First-principles data

| Compound | Case | Theory | Remark | Interaction energy (0.8 Å apart) [eV] | Interaction energy (0.9 Å apart) [eV] | Interaction energy (1 Å apart) [eV] | Interaction energy (1.1 Å apart) [eV] | Interaction energy (1.2 Å apart) [eV] | Interaction energy (1.3 Å apart) [eV] |
|---|---|---|---|---|---|---|---|---|---|
| an isolated pair of neutral Li and Kr atoms | lowest electronic state found, relative to the separate atoms | scalar-relativistic MP2 | not checked against measurements | 69.75 | 48.62 | 34.34 | 24.18 | 16.88 | 11.69 |